Computed values

Within rev-vdW-DF2, the band of the Ge-H stretch of GeH bonded to three Si (one mode per cell) at the reacting site after the step AsH3(g) → AsH2* + H* (at neighbouring atoms of two dimers in one row (bare Ge and bare Ge)) on clean Si(001)-2×1 (2.4 nm² cell) (remark: not checked against measurements; the product may have lower forms) is found to have an infrared intensity per cell for polarization perpendicular to the surface of 15 km/mol.

The band of the O-H stretch of OH bonded to Si (the lower in wavenumber of 2 such; one mode per cell) at the reacting site after the step O-H* + SiH2I2 → O-SiH2I* + HI on α-cristobalite SiO2(101) with 4.9 single silanols per nm² (1.6 nm² cell) was studied in rev-vdW-DF2 (remark: not checked against measurements; the product may have lower forms), where its infrared intensity per cell for polarization perpendicular to the surface equals 150 km/mol.

The band of the Mo-F stretch of F bonded to Mo (2 modes per cell) at the reacting site after the step N-MoF5* + N2H4 → N-MoF4(NHNH2)* + HF (earlier: MoF6 binds at N-H and loses F as HF; one surface proton had also moved) on (0001) surface of β-Si3N4 bearing 6.0 NH2 and 6.0 NH per square nanometer (in-plane cell area of 1.5 nm²) was studied in GGA-PBEsol (remark: not checked against measurements; the product may have lower forms; less sure, as it couples to atoms that were held; rough, from few k-points), where its infrared intensity per cell, sum of the two in-plane polarizations equals 240 km/mol.

The band of the O-H stretch of OH bonded to two Al (the lower in wavenumber of 2 such; one mode per cell) at the reacting site before the step O-H* + SiH2Cl2 → O-SiH2Cl* + HCl on hydroxylated α-Al2O3(0001), with 15.3 bridging OH per nm² (1.4 nm² cell) was studied in rev-vdW-DF2 (remark: not checked against measurements), where its infrared intensity per cell for polarization perpendicular to the surface equals 6.3 km/mol.